Calculated properties

HSE06 gives CrRu2Sn (R-3m) a largest on-site spin moment of 2.920 μ_B.
r²SCAN predicts that Ca₂ScAgO₄ (P4/mmm, No. 123) (remark: doubtful) has a hole effective mass mh* harmonically averaged over directions of 0.986 m_0.
r²SCAN+D3(BJ) predicts that HfTi₃N₄ (I4/mmm, No. 139) has a DOS within ~0.2 eV of EF of 0.402 states/eV per atom.
PET-OMAD-S (machine-learned potential) predicts that Zr₄Si₄SeS₃ (I4mm, No. 107) has a polycrystalline transverse sound velocity of 3.878 km s⁻¹ and a Debye temperature derived from elastic moduli of 498.6 K.